According to transition-state theory on rev-vdW-DF2//r2SCAN+rVV10 (no better than guessing on published processes), the initial uptake of (cyclopentadienyl)tris(dimethylamido)hafnium with no inhibitor on Cu2O(100) (native Cu oxide model, 5.6 bridging OH/nm²) vs. a-SiO2 (4.1 OH/nm²) (p_precursor = 10 Pa) (remark: this method missed its lab check on sticking probabilities; first steps on ideal surfaces, not a film's selectivity; one patch of a glass that a learned potential made; the slab has a lower form; this approach missed its lab check on selectivity) has a log10 of the uptake rate on oxidised Cu over that on SiO2 at 150 °C of -0.2, a log10 of the uptake rate on oxidised Cu over that on SiO2 at 250 °C of -1.4 and a log10 of the uptake rate on oxidised Cu over that on SiO2 at 350 °C of -2.4.